Calculated properties

Al$_{6}$N$_{2}$P$_{3}$As [P3m1, no. 156]
functional: HSE06
theoretical E$_{g}$ (direct): 0.166 eV
shear modulus (VRH average): 49.28 GPa
aggregate Young's modulus Y (VRH): 127.7 GPa
elastic stiffness c11: 162.1 GPa
elastic stiffness c12: 74.15 GPa
elastic stiffness c13: 61.22 GPa

In$_{3}$Sc [I4/mmm, no. 139]
functional: r2SCAN
ρ: 7.041 g/cm3
nearest-neighbor distance averaged over all atoms: 3.065 Å
a-axis length: 4.335 Å
cell length c: 9.774 Å
mean distance between the scandium site and the 12 closest atoms: 3.199 Å